compound, symmetry, case, functional, E_vac − E_CBM [eV], experimental value
orthorhombic CaCl2(0 1 0) surface, Pnnm, 19.2 Å thick film, LAK, 2.34, -
monoclinic NaOH, P21/m, "(010) surface, 8.4 Å film", HSE06@PBE, 1.38, -
GaAlS3, C2/m, "(100) surface, 15.1 Å film", RPBE, 4.43, -
SiO2, Pna21, "(010) surface, 14.1 Å film", PBE, 4.18, SiO2 (amorphous): electron affinity 0.9 eV (298 K)